Calculated properties

Task: estimate the RPBE ΔSCF on r²SCAN+rVV10 geometries result for a surface Ir atom (bonded to 9 Ir, and to 2 C of the adsorbate; 0.3 Å above the adsorbate-free surface's top heavy atom; one of 2 alike) beside the adsorbed product of the step C5H5* → C5H4* + H* (earlier: Cp is adsorbed alone) on bare Ir(111) slab (adsorbed at an areal density of 0.98/nm²) (remark: its lab check passed, but had no case like this; the product may have lower forms).
Answer: BE(Ir 4f7/2) relative to the Fermi edge with single-line experimental calibration 60.44 eV and ΔBE(Ir 4f7/2) vs. the substrate peak -0.37 eV

Task: estimate the B2GP-PLYP-D3(BJ)//ωB97X-D3(BJ) result for gaseous AsMe2(SiMe3) (name: dimethyl(trimethylsilyl)arsine) (remark: not checked against measurements).
Answer: vertical ionization energy 7.99 eV and adiabatic ionization energy 7.28 eV

Task: estimate the RPBE//rev-vdW-DF2 result for the reaction Ru(Me-amd)2(CO)2* → Ru(Me-amd)(CO)2* + Me-amd* on Al-terminated RuAl(100) precovered with 1.9 CH3CH(CH2)CH3 per nm² (1.61 nm² cell, Me-amd: N,N'-dimethylacetamidinate) (remark: the barrier may be far too high, as the path may not begin at the reactant's lowest pose; the clean surface was searched harder than the layer; DFT didn't follow the whole path; the clean surface's value is doubtful; it binds differently on the clean surface).
Answer: transition-state energy relative to that on the clean surface, both referenced to the gas phase 0.43 eV

Task: estimate the HSE06 result for the Se_Si–N_Si center in silicon (M_tot = 0 μ_B at q = +1, M_tot = 1 μ_B at q = 0) (remark: depends on the cell's size).
Answer: mass-weighted lattice relaxation ΔQ between the +1 and 0 charge states 0.50 amu^½ Å and maximum ionic displacement between the +1 and 0 charge states 0.03 Å

Q: What does HSE06 give for Mo on Zr's site in monoclinic ZrO2 in P21/c (charge +1, spin 1/2, about C1 symmetry, nucleus: O with 1 Mo at 2.09 Å and 3 Zr at 2.19 to 2.34 Å, 2.09 Å from the atom with the most spin)?
A: The ¹⁷O isotropic hyperfine coupling constant is 0.14 MHz, the ¹⁷O dipolar hyperfine coupling T (A∥ = a_iso + 2T) is -5.60 MHz, the ¹⁷O NQCC is -2.99 MHz, the EFG asymmetry parameter η is 0.19, the Voronoi spin population of the atom is 0.031 electrons and the p-projected spin magnetization within the atom's PAW sphere is 0.012 electrons.

Q: What does HSE06 on r²SCAN geometries give for a Zn atom (bonded to 4 O at 1.93 to 2.01 Å) in amorphous GaZnO_x (Ga/Zn = 1/2) (defect-free quenched configuration #6) (remark: such values missed their lab check; a learned potential made the glass)?
A: The C_Q (e²qQ/h) of ⁶⁷Zn is 7.5 MHz.

Task: estimate the B3LYP-D4/C-PCM result for the second transition state in the aqueous oxidation of the Ge-Ge bond of GeH2(OH)-GeH3 (a cluster model of germanium) by H2SO5 (3 further explicit waters, etchant at 1 mol/L, its parts already together, multistep oxidation; at this point: H transfer).
Answer: r(Ge–Ge_leaving) 2.436 Å and imaginary-mode frequency νi (magnitude) 364 cm^-1

Q: What does r²SCAN on HSE06 geometries give for the O_N–Ge_Al center in aluminum nitride (charge +1, spin 1/2, about Cs symmetry, nucleus: Ge with 3 N at 1.89 to 1.90 Å, part of the defect and with the most spin) (remark: this charge is never the stable one)?
A: The CQ(⁷³Ge) is -7.05 MHz and the Voronoi spin population of the atom is 0.432 electrons.